Calculations on β-Sn (I4₁/amd, #141) with MS2 yield a density of states within about 0.4 eV of the Fermi energy of 0.483 states/eV per atom. Calculations on a neutral vacancy on the hafnium sublattice (v(Hf)) in a sheet of HfVS₂Se₂ (36-atom cell) with HSE12 yield a net magnetic moment of the simulation cell (spin only) of 4.012 Bohr magnetons and a maximum local spin moment of 1.115 Bohr magnetons. Calculations on KNa2SbCl6 (R3) with GGA-PBEsol yield a calculated maximum gap around the Fermi energy of 3.596 eV and a calculated E_LUMO − E_HOMO of 3.596 eV. With HSE06+D3(BJ), we obtain for triclinic Hf₂S₂SeTe (P1, #1) a density of states within about 0.4 eV of the Fermi energy of 0.100 states/eV per atom. With HSE, we obtain for tetragonal Hf₈Si(100) (I4/mmm, #139) (9.3 Å film) a vacuum work function of 3.61 eV. With HSEsol, we obtain for La3Rh2CuIn3 (P-62m) a density of states within about 0.2 eV of the Fermi energy of 0.555 states/eV per atom. With HISS+SOC, we obtain for trigonal Ti₂SnO₆(101̄0) (P3̄1m, #162) (13.0 Å film) an electron affinity (EA) of 4.13 eV. With r²SCAN, we obtain for tetragonal TiTaW₂ (P4mm, #99) a density of states within about 0.4 eV of the Fermi energy of 1.054 states/eV per atom. With r²SCAN, we obtain for a thin (101)-oriented layer of TaAu (about 8 Å thick ({221} on the underlying cubic axes), with Cu for the outermost Au) a vacuum work function of 4.26 eV. With PBEsol+SOC, we obtain for a neutral Gd vacancy in CsGdS2 (P63/mmc) (32-atom cell) (remark: doubtful) a maximum local spin moment of 6.732 Bohr magnetons and a maximum on-site orbital magnetic moment (absolute value) of 0.034 Bohr magnetons. Calculations on Zr substituting for Hf in K2HfPoO6 (Fm-3m) (1 in 4) with GGA-PBEsol yield a substitutional energy of 0.08 eV. Calculations on a thin (101)-oriented layer of Pt₄Au (about 10 Å thick ({531} on the underlying cubic axes), with Ni for the outermost Pt) with GGA-PBEsol yield a mean nearest-neighbour (NN) spacing of 2.562 Å, a thickness between the outermost atoms of 8.384 Å and a first-neighbor distance from a substitutional site to the film's host atoms of 2.429 Å. With GGA-PBEsol, we obtain for μ-Ta₆Co₇(101̄1) (8.2 Å film) a calculated band gap of 0.00 eV. Calculations on orthorhombic La₃Rh₂Ag₂Ge₄ (Immm, #71) with rVV10 yield a density of states within about 0.4 eV of the Fermi energy of 0.656 states/eV per atom. With GGA-PBEsol, we obtain for hexagonal Ni₅Al (P6̄2m, #189) a formation energy per atom of -0.27 eV atom⁻¹. Calculations on tetragonal Pd₇InGe₂(100) (I4/mmm, #139) (4.0 Å film) with rev-vdW-DF2 yield a vacuum work function of 4.79 eV.